Simulation summary

MnFePt2Ni2 (space group P1) was studied in r²SCAN (remark: doubtful), where its density of states within about 0.4 eV of the Fermi energy equals 0.928 states/eV per atom and its largest on-site spin moment equals 3.781 μB. As substituting for Te (next to 1 Cd, 2 Mg and 1 Zn) in MgCdZn2Te4 (space group Pm) (6.25% As) was studied in HSE06, where its calculated largest spacing between adjacent energy levels near the Fermi level equals 1.315 eV and its largest on-site spin moment equals 0.315 μB.